First-principles data

Compound  Case  Theory  Remark  Result
amorphous MoO3 slab with a surface OH density of 4.1 per nm², modeling the native oxide on molybdenum  reaction aniline → C6H7N(H)* (in which the surface's O-H bond parts, with what it took from the surface in brackets), 1.46 nm² cell  optB88-vdW//r2SCAN+rVV10  not checked against measurements; one patch of a glass that a learned potential made  reaction energy with the products still adsorbed, referenced to the separated reactants -1.27 eV
the reaction CHNH* → CNH* + H* on W(110)  -  r2SCAN+rVV10//rev-vdW-DF2  not checked against measurements  reaction energy relative to isolated adsorbed species, without coadsorbate interactions -0.11 eV
the reaction SiClOH* → SiOH* + Cl* on Mo/Si-terminated tetragonal MoSi2(110)  -  rev-vdW-DF2  not checked against measurements  reaction energy relative to isolated adsorbed species, without coadsorbate interactions -0.23 eV
pristine TiN(100)  reaction [C4H9S]* + Mo(cht)(CO)3 → [C4H9S]Mo(cht)(CO)2* + CO (Mo(cht)(CO)3 = tricarbonyl(cycloheptatriene)molybdenum) at a full inhibitor layer of butanethiol (bound by BuSH → C4H9S* + ½ H2; 5.6 per nm²), less one molecule per cell,, 1.78 nm² cell  optB88-vdW//r2SCAN+rVV10  not checked against measurements; a spectator ligand has slipped on or left its metal; the reference layer relaxed to a lower form  reaction energy from the separated reactants to the separated products 2.17 eV
H-terminated Si(100)-(2×1), one H per surface dimer atom  reaction Si-H* + MoO2Cl2 → Si-Cl* + MoHO2Cl at a full inhibitor layer of butylphosphonic acid (bound by BuPO3H2 + H* → PC4H10O3* + H2; 5.1 per nm²), less one molecule per cell,, 1.18 nm² cell  r2SCAN+rVV10  not checked against measurements  reaction energy with the products still adsorbed, referenced to the separated reactants -0.34 eV; reaction energy from the separated reactants to the separated products 1.03 eV
low-cristobalite SiO2(101) with 4.9 single silanol groups per square nanometre  reaction O-AlMe(OiPr)* + O → O-AlMe(OCMe2)* + OH (hydrogen abstraction by a radical; following O-H* + AlMe2(OiPr) → O-AlMe(OiPr)* + CH4; the grafted Al is bonded to one O and one OH of the surface), 1.63 nm² cell  RPBE//r2SCAN+rVV10  not checked against measurements  reaction energy from separated reactants to separated products -0.53 eV
the reaction CH3N(C)CHCH* → CH3N(C)CHC* + H* on Al/Co-terminated CoAl(110)  -  rev-vdW-DF2  not checked against measurements; the program warned about an electronic state  reaction energy relative to isolated adsorbed species, without coadsorbate interactions -0.38 eV
NH3* → NH2* + H* on acac-precovered Ru(0001) (1.9 acac/nm²)  1.59 nm² cell, acac: acetylacetonate  RPBE//rev-vdW-DF2  not checked against measurements  reaction energy relative to isolated adsorbed species, without coadsorbate interactions 0.55 eV
SiH2Br(a) → SiHBr(a) + H(a) on the Mo(110) facet  -  RPBE//rev-vdW-DF2  not checked against measurements  reaction energy relative to isolated adsorbed species, without coadsorbate interactions -0.44 eV
decomposition AlHI2* → AlI2* + H* over Al-terminated γ-TiAl(110)  -  rev-vdW-DF2  this method puts whole depositions too far uphill  reaction energy relative to isolated adsorbed species, without coadsorbate interactions -0.47 eV
vitreous La2Si2O7  reaction La-O + H2O → La-OH + H-O of one molecule with one La-O bond, lowest found in a search over such bonds  r2SCAN on r2SCAN+rVV10 geometries  the same calculation in r2SCAN+rVV10 missed its lab check on reaction energies; a learned potential made the glass; the search is unsure in glasses with a metal; the attacked bond doesn't fully break  energy change on reaction, starting from the free gas and the gas-free glass (negative when favoured) -1.67 eV
native copper oxide modeled as Cu2O(100) with 5.6 bridging OH nm⁻²  reaction Hf(NMe2)4 → Hf(NMe2)3* + NMe2* (Hf(NMe2)4 = tetrakis(dimethylamido)hafnium) at a full inhibitor layer of ethanol (bound by EtOH + OH* → C2H5O* + H2O; 5.6 per nm²), less one molecule per cell,, 1.43 nm² cell  rev-vdW-DF2//r2SCAN+rVV10  not checked against measurements; other bonds change too  reaction energy with the products still adsorbed, referenced to the separated reactants 0.82 eV